First-principles data

At the GW (G0W0 from PBEsol) level, ordered In$_{0.5}$Ga$_{0.5}$S(010) in P2$_1$/m, #11 (7.3 Å film) shows a computed smallest direct gap of 3.463 eV.